Q: What does r2SCAN+rVV10 give for the 119Sn Mössbauer spectrum of As6PSn4 in Cc?
A: The mean isomer shift against CaSnO3 or SnO2 is 2.39 mm/s.

Q: What does DFT (r2SCAN) give for the 119Sn Mössbauer spectrum of Rh2SnY6 in Immm?
A: The mean isomer shift against CaSnO3 or SnO2 is 1.77 mm/s.

Task: estimate the DFT (r2SCAN) result for the 119Sn Mössbauer spectrum of Ca2N2Sn3Sr5 in Cmmm.
Answer: mean isomer shift against CaSnO3 or SnO2 1.94 mm/s

Q: What does DFT (r2SCAN) give for the 119Sn Mössbauer spectrum of AgCa2Pd4Sn3 in P-4m2?
A: The mean isomer shift against CaSnO3 or SnO2 is 1.81 mm/s.

Q: What does DFT (r2SCAN) give for the 119Sn Mössbauer spectrum of La2Au5Sn3 in C2/c?
A: The mean isomer shift against CaSnO3 or SnO2 is 1.78 mm/s.

Task: estimate the DFT (r2SCAN) result for the 119Sn Mössbauer spectrum of La2PdRh3Sn4 in P-4m2.
Answer: mean isomer shift against CaSnO3 or SnO2 1.68 mm/s

Q: What does DFT (r2SCAN) give for the 119Sn Mössbauer spectrum of RhIr2Sn4 in C2/m?
A: The mean isomer shift against CaSnO3 or SnO2 is 1.88 mm/s.

Q: What does DFT (r2SCAN) give for the 119Sn Mössbauer spectrum of GeNb2Rh2Sn in Pm?
A: The mean isomer shift against CaSnO3 or SnO2 is 1.48 mm/s.

Task: estimate the DFT (r2SCAN) result for the 119Sn Mössbauer spectrum of PtSn2Sr in Cmcm.
Answer: mean isomer shift against CaSnO3 or SnO2 1.84 mm/s

Q: What does DFT (r2SCAN) give for the 119Sn Mössbauer spectrum of C2Nb3Sn2V in P3m1?
A: The mean isomer shift against CaSnO3 or SnO2 is 1.99 mm/s.

Task: estimate the DFT (r2SCAN) result for the 119Sn Mössbauer spectrum of Ba2Mg3Sn4 in C2/m.
Answer: mean isomer shift against CaSnO3 or SnO2 1.98 mm/s

Q: What does r2SCAN+rVV10 give for the 119Sn Mössbauer spectrum of Na2CeSn3Se6 in C2/m?
A: The mean isomer shift against CaSnO3 or SnO2 is 3.81 mm/s.

Task: estimate the DFT (r2SCAN) result for the 119Sn Mössbauer spectrum of CuLa2Pd4Sn3 in P-4m2.
Answer: mean isomer shift against CaSnO3 or SnO2 1.72 mm/s

Q: What does DFT (r2SCAN) give for the 119Sn Mössbauer spectrum of Cu2La3Sn3 in Cmcm?
A: The mean isomer shift against CaSnO3 or SnO2 is 1.85 mm/s.

Q: What does r2SCAN+rVV10 give for the 119Sn Mössbauer spectrum of AsS2Se3Sn6 in C2/m?
A: The mean isomer shift against CaSnO3 or SnO2 is 3.47 mm/s.

Task: estimate the DFT (r2SCAN) result for the 119Sn Mössbauer spectrum of Au2PdPtSn6 in P2_1/c.
Answer: mean isomer shift against CaSnO3 or SnO2 2.31 mm/s